formula & system & method & remark & stable charge with the Fermi level at the VBM of amorphous Si3N4 [e] & stable charge with the Fermi level at the CBM of amorphous Si3N4 [e] \\
\hline
As substituting for Si near the interface of SiO$_2$ on Si$_3$N$_4$ & a-SiO$_2$ side, 1.1 Å from interface 2, local coordination 1 N + 3 O & DFT (r2SCAN) & one site in one model; shallow levels aren't counted & 1 & -1 \\